Gd2Ge2O7 (gadolinium digermanate) (space group P4_12_12); a learned potential, on slabs that it relaxed and DFT didn't; mean surface energy γ of the equilibrium morphology (slabs relaxed by ML force field, not by DFT) 1.51 J/m2; relative area of the predominant {hkl} family on the equilibrium crystal shape (ECS), from MLIP-optimized slabs without DFT reoptimization 27 %; equilibrium crystal shape (ECS) flatness (slabs relaxed by ML potential, not DFT) 1.16; elongation of the Wulff construction from slabs optimized with a machine learning interatomic potential but not with DFT 1; sphericity Ψ of the Wulff construction from slabs optimized with a machine-learned interatomic potential and not with DFT 0.93
TiInB(0001) surface (space group P-3m1); r²SCAN; work function φ 3.6 eV
Li3Sr2Bi(21-31) surface (space group R-3m); r²SCAN+rVV10; surface energy γ 0.5 J/m2
MoPt2-type WPt2; GGA-PBEsol; volume per atom 15 Å³ per atom
As2O3 (diarsenic trioxide) (space group Pnn2); r²SCAN; formation enthalpy -1.3 eV atom⁻¹ [experiment: As2O3 (phase not stated): formation enthalpy = -657 kJ/mol, or -1.36 eV/atom (298 K)]
Hf4TlC2Bi3 (space group Amm2); r²SCAN; largest atomic magnetic moment 0.28 μB; μ0M 0.00 T; absolute spin polarisation at the Fermi level 0.00 %
Ba2MoO3F4(010) surface (space group Cc); r²SCAN; surface energy γ 0.5 J/m2
W5N8 (space group P6_3/mmc), interstitial H; r²SCAN; binding energy of a single interstitial H atom 2.12 eV; V(host + one H atom) − V(host) 1.3 Å^3; change in total cell magnetisation on addition of one hydrogen atom 0.00 μB